DFT results

amorphous 3:2:1 indium-gallium-zinc oxide, In atom (bonded to 5 O; to 4 O without the defect; 3.13 Å from the defect) at an O vacancy with one H 2.8 Å away (charge -1; as H on metal; the missing O was bonded to 4 In; the metals nearest to the vacant site are In at 1.7 Å, In at 2.0 Å, In at 2.2 Å, In at 2.4 Å and Ga at 3.4 Å) / r²SCAN (remark: not checked against measurements; a learned potential made the glass; it may ionize in a larger cell; metals trap two of the electrons, and in HSE06 such forms are almost never as stable as charge +1; without the cell's charged background, about 0.2 eV higher per unit of positive charge; with the core hole its sign may differ) / initial-state indium 1s core-electron binding energy minus its mean value in the film without defects: -0.34 eV / initial-state In 1s core-level binding energy shift relative to the same atom in the defect-free structure: -0.26 eV
amorphous 2:3:1 indium-gallium-zinc oxide, In atom (bonded to 6 O; 2.71 Å from the defect) at interstitial H (charge +1; as a hydroxyl; nearest metals Ga at 2.6 Å, Ga at 2.6 Å, In at 2.7 Å, Zn at 2.8 Å and Ga at 2.8 Å) / r²SCAN (remark: not checked against measurements; a learned potential made the glass; includes a lasting rearrangement of the glass; without the cell's charged background, about 0.2 eV higher per unit of positive charge; with the core hole its sign may differ) / initial-state indium 1s core-electron binding energy minus its mean value in the film without defects: -0.20 eV / initial-state In 1s core-level binding energy shift relative to the same atom in the defect-free structure: 0.05 eV
amorphous 2:1:2 indium-gallium-zinc oxide, In atom (neighbours O at 2.07, 2.13, 2.20 and 2.21 Å; H at 1.83 Å; nearest metal Ga at 2.94 Å; 1.83 Å from the defect) at interstitial H (charge -1; as H on metal; nearest metals In at 1.8 Å, In at 2.0 Å, Zn at 2.4 Å, Zn at 2.7 Å and In at 3.2 Å) / r²SCAN (remark: not checked against measurements; a learned potential made the glass; usually not the lowest form at this charge; without the cell's charged background, about 0.2 eV higher per unit of positive charge; with the core hole its sign may differ) / initial-state indium 1s core-electron binding energy minus its mean value in the film without defects: 0.13 eV / initial-state In 1s core-level binding energy shift relative to the same atom in the defect-free structure: -0.19 eV
glassy In2O3, In atom (bonded to 6 O; 2.89 Å from the defect) at interstitial H (charge -1; as a hydroxyl; nearest metals In at 2.5 Å, In at 2.6 Å, In at 2.8 Å, In at 2.9 Å and In at 3.0 Å) / r²SCAN (remark: not checked against measurements; a learned potential made the glass; it may ionize in a larger cell; metals trap two of the electrons, and in HSE06 such forms are almost never as stable as charge +1; includes a lasting rearrangement of the glass; without the cell's charged background, about 0.2 eV higher per unit of positive charge; with the core hole its sign may differ) / initial-state indium 1s core-electron binding energy minus its mean value in the film without defects: -0.21 eV / initial-state In 1s core-level binding energy shift relative to the same atom in the defect-free structure: 0.10 eV
amorphous InGaZnO4 of low density (5.24 g/cm³), In atom (bonded to 5 O; 2.67 Å from the defect) at interstitial H (charge -1; as a hydroxyl; nearest metals Zn at 2.6 Å, In at 2.7 Å, Ga at 3.4 Å, Ga at 3.5 Å and Zn at 3.6 Å) / r²SCAN (remark: not checked against measurements; a learned potential made the glass; metals trap two of the electrons, and in HSE06 such forms are almost never as stable as charge +1; includes a lasting rearrangement of the glass; without the cell's charged background, about 0.2 eV higher per unit of positive charge; with the core hole its sign may differ) / initial-state indium 1s core-electron binding energy minus its mean value in the film without defects: 0.26 eV / initial-state In 1s core-level binding energy shift relative to the same atom in the defect-free structure: 0.13 eV
amorphous 4:1:1 indium-gallium-zinc oxide, In atom (bonded to 6 O; 2.68 Å from the defect) at interstitial H (charge +1; as a hydroxyl; nearest metals In at 2.7 Å, Zn at 2.7 Å, Zn at 2.8 Å, In at 2.8 Å and In at 2.9 Å) / r²SCAN (remark: not checked against measurements; a learned potential made the glass; without the cell's charged background, about 0.2 eV higher per unit of positive charge; with the core hole its sign may differ) / initial-state indium 1s core-electron binding energy minus its mean value in the film without defects: -0.05 eV / initial-state In 1s core-level binding energy shift relative to the same atom in the defect-free structure: 0.13 eV
indium gallium oxide (amorphous, 1 In per 2 Ga), In atom (bonded to 5 O; 3.95 Å from the defect) at an O vacancy (charge +2; the missing O was bonded to 2 In and 2 Ga; nearest metals In at 2.0 Å, Ga at 2.3 Å, Ga at 2.4 Å, In at 2.5 Å and In at 3.5 Å) / r²SCAN (remark: not checked against measurements; a learned potential made the glass; without the cell's charged background, about 0.2 eV higher per unit of positive charge; with the core hole its sign may differ) / initial-state indium 1s core-electron binding energy minus its mean value in the film without defects: 0.17 eV / initial-state In 1s core-level binding energy shift relative to the same atom in the defect-free structure: 0.06 eV
indium zinc oxide (amorphous, 2 In per 1 Zn), In atom (bonded to 6 O; 2.95 Å from the defect) at an O vacancy holding one H (charge +1; as H on metal; the missing O was bonded to 4 In; nearest metals In at 1.9 Å, In at 2.1 Å, In at 2.4 Å, In at 2.6 Å and In at 3.3 Å) / r²SCAN (remark: not checked against measurements; a learned potential made the glass; without the cell's charged background, about 0.2 eV higher per unit of positive charge; with the core hole its sign may differ) / initial-state indium 1s core-electron binding energy minus its mean value in the film without defects: 0.26 eV / initial-state In 1s core-level binding energy shift relative to the same atom in the defect-free structure: 0.04 eV
amorphous 2:1:1 indium-gallium-zinc oxide, In atom (with a share of the trapped electrons; neighbours O at 2.08, 2.15 and 2.18 Å; nearest metal In at 2.85 Å; 2.3 Å from the defect) at an O vacancy holding one H (charge -1; as H on metal; the missing O was bonded to 1 In and 2 Ga; nearest metals Ga at 1.9 Å, Ga at 2.0 Å, In at 2.3 Å, In at 3.0 Å and Zn at 3.5 Å) / r²SCAN (remark: not checked against measurements; a learned potential made the glass; it may ionize in a larger cell; metals trap two of the electrons, and in HSE06 such forms are almost never as stable as charge +1; without the cell's charged background, about 0.2 eV higher per unit of positive charge; with the core hole its sign may differ) / initial-state indium 1s core-electron binding energy minus its mean value in the film without defects: 0.10 eV / initial-state In 1s core-level binding energy shift relative to the same atom in the defect-free structure: 0.02 eV
amorphous 3:1:2 indium-gallium-zinc oxide, In atom (neighbours O at 2.11, 2.13, 2.16, 2.22, 2.33 and 2.39 Å; nearest metal Ga at 2.90 Å; 3.64 Å from the defect) at an O vacancy (charge +2; the missing O was bonded to 1 In, 2 Ga and 1 Zn; nearest metals Zn at 2.2 Å, Ga at 2.3 Å, Ga at 2.4 Å, In at 2.5 Å and Zn at 3.4 Å) / r²SCAN (remark: not checked against measurements; a learned potential made the glass; without the cell's charged background, about 0.2 eV higher per unit of positive charge; with the core hole its sign may differ) / initial-state indium 1s core-electron binding energy minus its mean value in the film without defects: 0.19 eV / initial-state In 1s core-level binding energy shift relative to the same atom in the defect-free structure: 0.40 eV
amorphous 1:1:4 indium-gallium-zinc oxide, In atom (neighbours O at 2.02, 2.05, 2.09 and 2.12 Å; nearest metal Zn at 3.06 Å; 2.63 Å from the defect) at an O vacancy (charge +2; the missing O was bonded to 1 In, 1 Ga and 2 Zn; nearest metals Zn at 2.6 Å, In at 2.6 Å, Ga at 2.7 Å, Zn at 2.8 Å and Ga at 3.2 Å) / r²SCAN (remark: not checked against measurements; a learned potential made the glass; without the cell's charged background, about 0.2 eV higher per unit of positive charge; with the core hole its sign may differ) / initial-state indium 1s core-electron binding energy minus its mean value in the film without defects: 0.68 eV / initial-state In 1s core-level binding energy shift relative to the same atom in the defect-free structure: 0.40 eV
amorphous In-Zn oxide (In:Zn = 1:2), In atom (bonded to 5 O; 3.28 Å from the defect) at an O vacancy (charge 0; the missing O was bonded to 5 Zn; nearest metals Zn at 1.7 Å, Zn at 1.8 Å, Zn at 2.0 Å, Zn at 2.1 Å and Zn at 2.5 Å) / r²SCAN (remark: not checked against measurements; a learned potential made the glass; it may ionize in a larger cell; with the core hole its sign may differ) / initial-state indium 1s core-electron binding energy minus its mean value in the film without defects: 0.02 eV / initial-state In 1s core-level binding energy shift relative to the same atom in the defect-free structure: 0.00 eV
amorphous 3:1:1 indium-gallium-zinc oxide, In atom (bonded to 7 O; to 6 O without the defect; 3.92 Å from the defect) at an O vacancy holding two H (charge +2; as one H on metal and a hydroxyl; the missing O was bonded to 1 In and 2 Ga; nearest metals Ga at 1.9 Å, Ga at 2.2 Å, In at 2.8 Å, In at 3.4 Å and In at 3.5 Å) / r²SCAN (remark: not checked against measurements; a learned potential made the glass; without the cell's charged background, about 0.2 eV higher per unit of positive charge; with the core hole its sign may differ) / initial-state indium 1s core-electron binding energy minus its mean value in the film without defects: -0.01 eV / initial-state In 1s core-level binding energy shift relative to the same atom in the defect-free structure: 0.21 eV
amorphous 5:1:3 indium-gallium-zinc oxide, In atom (bonded to 5 O; 3.73 Å from the defect) at an O vacancy holding one H (charge -1; as H on metal; the missing O was bonded to 2 In and 2 Zn; nearest metals In at 1.7 Å, In at 2.0 Å, Zn at 2.3 Å, Zn at 2.9 Å and Ga at 3.6 Å) / r²SCAN (remark: not checked against measurements; a learned potential made the glass; it may ionize in a larger cell; metals trap two of the electrons, and in HSE06 such forms are almost never as stable as charge +1; without the cell's charged background, about 0.2 eV higher per unit of positive charge; with the core hole its sign may differ) / initial-state indium 1s core-electron binding energy minus its mean value in the film without defects: 0.10 eV / initial-state In 1s core-level binding energy shift relative to the same atom in the defect-free structure: 0.04 eV
indium gallium oxide (amorphous, 2 In per 1 Ga), In atom (bonded to 6 O; 3.00 Å from the defect) at an O vacancy holding one H (charge -1; as H on metal; the missing O was bonded to 1 In and 2 Ga; nearest metals Ga at 1.7 Å, Ga at 1.9 Å, In at 1.9 Å, In at 3.2 Å and In at 3.3 Å) / r²SCAN (remark: not checked against measurements; a learned potential made the glass; it may ionize in a larger cell; metals trap two of the electrons, and in HSE06 such forms are almost never as stable as charge +1; without the cell's charged background, about 0.2 eV higher per unit of positive charge; with the core hole its sign may differ) / initial-state indium 1s core-electron binding energy minus its mean value in the film without defects: 0.10 eV / initial-state In 1s core-level binding energy shift relative to the same atom in the defect-free structure: -0.07 eV
amorphous 5:1:6 indium-gallium-zinc oxide, In atom (bonded to 6 O; 3.15 Å from the defect) at interstitial H (charge -1; as H on metal; nearest metals Zn at 1.6 Å, In at 2.6 Å, Zn at 2.7 Å, Ga at 3.1 Å and Zn at 3.1 Å) / r²SCAN (remark: not checked against measurements; a learned potential made the glass; usually not the lowest form at this charge; includes a lasting rearrangement of the glass; without the cell's charged background, about 0.2 eV higher per unit of positive charge; with the core hole its sign may differ) / initial-state indium 1s core-electron binding energy minus its mean value in the film without defects: 0.04 eV / initial-state In 1s core-level binding energy shift relative to the same atom in the defect-free structure: 0.04 eV
indium zinc oxide (amorphous, 1 In per 5 Zn), In atom (bonded to 5 O; 2.83 Å from the defect) at an O vacancy holding two H (charge 0; as two H on metals; the missing O was bonded to 2 In and 2 Zn; nearest metals Zn at 2.1 Å, Zn at 2.1 Å, In at 2.2 Å, In at 2.8 Å and Zn at 3.2 Å) / r²SCAN (remark: not checked against measurements; a learned potential made the glass; with the core hole its sign may differ) / initial-state indium 1s core-electron binding energy minus its mean value in the film without defects: 0.47 eV / initial-state In 1s core-level binding energy shift relative to the same atom in the defect-free structure: 0.16 eV
amorphous 2:1:3 indium-gallium-zinc oxide, In atom (bonded to 6 O; 3.45 Å from the defect) at interstitial H (charge -1; as H on metal; nearest metals Zn at 1.7 Å, Zn at 1.7 Å, Zn at 2.6 Å, Zn at 2.7 Å and Zn at 3.0 Å) / r²SCAN (remark: not checked against measurements; a learned potential made the glass; usually not the lowest form at this charge; includes a lasting rearrangement of the glass; without the cell's charged background, about 0.2 eV higher per unit of positive charge; with the core hole its sign may differ) / initial-state indium 1s core-electron binding energy minus its mean value in the film without defects: -0.22 eV / initial-state In 1s core-level binding energy shift relative to the same atom in the defect-free structure: 0.20 eV
indium zinc oxide (amorphous, 1 In per 1 Zn), In atom (neighbours O at 2.08, 2.11, 2.27, 2.28, 2.28 and 2.39 Å; nearest metal Zn at 3.12 Å; 3.11 Å from the defect) at interstitial H (charge +1; as a hydroxyl; nearest metals Zn at 2.5 Å, In at 2.6 Å, In at 2.6 Å, In at 2.7 Å and In at 3.1 Å) / r²SCAN (remark: not checked against measurements; a learned potential made the glass; includes a lasting rearrangement of the glass; without the cell's charged background, about 0.2 eV higher per unit of positive charge; with the core hole its sign may differ) / initial-state indium 1s core-electron binding energy minus its mean value in the film without defects: 0.33 eV / initial-state In 1s core-level binding energy shift relative to the same atom in the defect-free structure: 0.86 eV
amorphous 1:3:6 indium-gallium-zinc oxide, In atom (bonded to 5 O and 1 H; to 5 O without the defect; 2.23 Å from the defect) at interstitial H (charge -1; as H on metal; nearest metals Zn at 1.6 Å, In at 2.2 Å, Zn at 2.6 Å, Ga at 2.7 Å and Ga at 3.1 Å) / r²SCAN (remark: not checked against measurements; a learned potential made the glass; usually not the lowest form at this charge; includes a lasting rearrangement of the glass; without the cell's charged background, about 0.2 eV higher per unit of positive charge; with the core hole its sign may differ) / initial-state indium 1s core-electron binding energy minus its mean value in the film without defects: 0.06 eV / initial-state In 1s core-level binding energy shift relative to the same atom in the defect-free structure: 0.10 eV
amorphous 10:1:1 indium-gallium-zinc oxide, In atom (bonded to 5 O; to 6 O without the defect; 2.60 Å from the defect) at an O vacancy holding one H (charge +1; as H on metal; the missing O was bonded to 4 In; nearest metals In at 2.0 Å, In at 2.5 Å, In at 2.6 Å, In at 3.4 Å and In at 4.2 Å) / r²SCAN (remark: not checked against measurements; a learned potential made the glass; without the cell's charged background, about 0.2 eV higher per unit of positive charge; with the core hole its sign may differ) / initial-state indium 1s core-electron binding energy minus its mean value in the film without defects: 0.74 eV / initial-state In 1s core-level binding energy shift relative to the same atom in the defect-free structure: -0.02 eV
amorphous In-Zn oxide (In:Zn = 5:1), In atom (bonded to 5 O; 3.22 Å from the defect) at interstitial H (charge -1; as H on metal; nearest metals In at 1.9 Å, In at 2.0 Å, Zn at 2.7 Å, In at 3.2 Å and In at 3.4 Å) / r²SCAN (remark: not checked against measurements; a learned potential made the glass; usually not the lowest form at this charge; without the cell's charged background, about 0.2 eV higher per unit of positive charge; with the core hole its sign may differ) / initial-state indium 1s core-electron binding energy minus its mean value in the film without defects: -0.14 eV / initial-state In 1s core-level binding energy shift relative to the same atom in the defect-free structure: -0.03 eV
amorphous 1:4:1 indium-gallium-zinc oxide, In atom (bonded to 5 O; 3.93 Å from the defect) at an O vacancy (charge +2; the missing O was bonded to 2 Ga and 1 Zn; nearest metals Ga at 2.3 Å, Zn at 2.4 Å, Ga at 2.6 Å, Ga at 3.5 Å and Ga at 3.6 Å) / r²SCAN (remark: not checked against measurements; a learned potential made the glass; without the cell's charged background, about 0.2 eV higher per unit of positive charge; with the core hole its sign may differ) / initial-state indium 1s core-electron binding energy minus its mean value in the film without defects: 0.24 eV / initial-state In 1s core-level binding energy shift relative to the same atom in the defect-free structure: 0.01 eV
indium gallium oxide (amorphous, 1 In per 1 Ga), In atom (bonded to 6 O; to 7 O without the defect; 2.62 Å from the defect) at interstitial H (charge -1; as a hydroxyl; nearest metals Ga at 2.3 Å, Ga at 2.6 Å, In at 2.6 Å, Ga at 2.6 Å and In at 2.7 Å) / r²SCAN (remark: not checked against measurements; a learned potential made the glass; metals trap two of the electrons, and in HSE06 such forms are almost never as stable as charge +1; includes a lasting rearrangement of the glass; without the cell's charged background, about 0.2 eV higher per unit of positive charge; with the core hole its sign may differ) / initial-state indium 1s core-electron binding energy minus its mean value in the film without defects: 0.27 eV / initial-state In 1s core-level binding energy shift relative to the same atom in the defect-free structure: 0.48 eV
amorphous In-Zn oxide (In:Zn = 1:3), In atom (bonded to 6 O; 2.50 Å from the defect) at interstitial H (charge +1; as a hydroxyl; nearest metals Zn at 2.3 Å, In at 2.5 Å, In at 2.5 Å, In at 2.7 Å and In at 2.8 Å) / r²SCAN (remark: not checked against measurements; a learned potential made the glass; without the cell's charged background, about 0.2 eV higher per unit of positive charge; with the core hole its sign may differ) / initial-state indium 1s core-electron binding energy minus its mean value in the film without defects: -0.40 eV / initial-state In 1s core-level binding energy shift relative to the same atom in the defect-free structure: 0.30 eV
amorphous 1:2:1 indium-gallium-zinc oxide, In atom (with a share of the trapped electrons; neighbours O at 2.16, 2.24, 2.26, 2.48 and 2.49 Å; nearest metal Ga at 2.72 Å; 2.92 Å from the defect) at interstitial H (charge -1; as a hydroxyl; nearest metals Ga at 2.3 Å, Ga at 2.4 Å, In at 2.5 Å, Ga at 2.6 Å and In at 2.9 Å) / r²SCAN (remark: not checked against measurements; a learned potential made the glass; metals trap two of the electrons, and in HSE06 such forms are almost never as stable as charge +1; includes a lasting rearrangement of the glass; without the cell's charged background, about 0.2 eV higher per unit of positive charge; with the core hole its sign may differ) / initial-state indium 1s core-electron binding energy minus its mean value in the film without defects: 0.44 eV / initial-state In 1s core-level binding energy shift relative to the same atom in the defect-free structure: 0.49 eV
indium gallium oxide (amorphous, 3 In per 1 Ga), In atom (bonded to 5 O; 3.38 Å from the defect) at an O vacancy holding one H (charge +1; as H on metal; the missing O was bonded to 3 In and 1 Ga; nearest metals In at 2.1 Å, Ga at 2.2 Å, In at 2.2 Å, In at 2.5 Å and In at 3.4 Å) / r²SCAN (remark: not checked against measurements; a learned potential made the glass; without the cell's charged background, about 0.2 eV higher per unit of positive charge; with the core hole its sign may differ) / initial-state indium 1s core-electron binding energy minus its mean value in the film without defects: 0.04 eV / initial-state In 1s core-level binding energy shift relative to the same atom in the defect-free structure: 0.06 eV
indium gallium oxide (amorphous, 1 In per 5 Ga), In atom (bonded to 6 O; 3.18 Å from the defect) at interstitial H (charge -1; as H on metal; nearest metals Ga at 1.6 Å, Ga at 2.3 Å, Ga at 2.4 Å, Ga at 2.9 Å and In at 3.2 Å) / r²SCAN (remark: not checked against measurements; a learned potential made the glass; usually not the lowest form at this charge; without the cell's charged background, about 0.2 eV higher per unit of positive charge; with the core hole its sign may differ) / initial-state indium 1s core-electron binding energy minus its mean value in the film without defects: 0.07 eV / initial-state In 1s core-level binding energy shift relative to the same atom in the defect-free structure: 0.14 eV